DFT results

We ran PET-OMat-S (machine-learned potential) on a P-on-Ge substitution in trigonal GeSi₂Sn (P3̄m1) (substitution level 1/8) and found that its substitution energy is 0.3 eV. When a Be-on-Si substitution in α-cristobalite O₂Si (P4₁2₁2) (substitution level 1/8) is calculated with r2SCAN, the substitution energy is 6.6 eV. When a Co-on-Nb substitution in cubic AlNbO₆Sr₂ (Fm3̄m) (substitution level 1/4) is calculated with TM (remark: doubtful: it includes the strain energy of another functional's geometry), the substitution energy is 8.5 eV. When a Li-on-Ag substitution (4-fold site) in orthorhombic Ag₂Al₂La (Cmme) (substitution level 1/12) is calculated with r2SCAN+SOC (remark: doubtful: it includes the strain energy of another functional's geometry), the substitution energy is 0.4 eV. We ran PET-OMat-S (machine-learned potential) on a Ga-on-Ge substitution in cubic Ge₆Rh₇Sc₄ (Im3̄m) (substitution level 1/12) and found that its substitution energy is 0.3 eV. We ran PET-OMAD-S (machine-learned potential) on a Sn-on-Ga substitution in hexagonal C₂GaNiV₄ (P6̄m2) (substitution level 1/4) and found that its substitution energy is 0.7 eV. When a Ta-on-Hf substitution (site 2 of 2) in orthorhombic Hf₂NbO₈Ti (Pmm2) (substitution level 1/4) is calculated with MACE-MPA-0 (machine-learned potential), the substitution energy is 2.5 eV. We ran PBEsol on Au substituting for Ni in CaYNi4Si4 (Cmmm) (1 in 12) and found that its substitution energy is 0.7 eV.